Computed values

hexagonal GaN, Mn_Ga-P_N, charge +1, spin 3/2, about Cs symmetry, nucleus: Ga with 4 N at 1.92 to 1.99 Å, 2.92 Å from the atom with the most spin
functional: DD-PBE0 on HSE06 geometries
remark: the isotropic part lacks core polarization
isotropic hyperfine parameter a(⁶⁹Ga): 19.0 MHz
b(⁶⁹Ga) (axial hf term, A∥ = a + 2b): 1.14 MHz

beta-Ga2O3 in C2/m, Hf on Ga's site next to Zn on Ga's site, charge +1, spin 1/2, on the Ga site with 4 O at a mean 1.84 Å and the Ga site with 6 O at a mean 2.00 Å, about C1 symmetry, nucleus: Ga with 4 O at 1.83 to 1.88 Å, 3.26 Å from the atom with the most spin
functional: r²SCAN on HSE06 geometries
remark: the isotropic part lacks core polarization; in a test radical the isotropic part was over 25% off the all-electron value
isotropic hyperfine parameter a(⁶⁹Ga): -36.0 MHz
b(⁶⁹Ga) (axial hf term, A∥ = a + 2b): 0.70 MHz